{"compound": "4H-SiC", "space_group": "P63mc", "system": "vanadium incorporated on the Si sublattice neighboring Si on the C site, 4H phase, -1 charge state, C_3v configuration", "method": "r2SCAN meta-GGA", "⟨d(Si–Si)⟩ over 3 Si neighbors of the defect Si [Å]": 2.173, "total spin magnetic moment [Bohr magnetons]": 2}